Simulation summary

PET-OMat-S (machine-learned potential) run on NaInTiF6 (sodium indium titanium fluoride) in P312 finished: bulk modulus = 22 GPa
HSE06@PBE run on LiInC (lithium indium carbide) in P63/mmc finished: computed band gap = 0.90 eV